Calculated properties

Ga₂MoZr₂ [P4/mbm, no. 127] | r2SCAN | plasma energy: 3.92 eV | root-mean-square Fermi velocity: 4.35 ×10⁵ m/s | ρ0 × λ: 14.3 ×10⁻¹⁶ Ω m² | minimum plasma frequency: 3.53 eV | ωp,max: 4.60 eV | figure of merit ρλ along the optimal transport axis: 10.7 ×10⁻¹⁶ Ω m²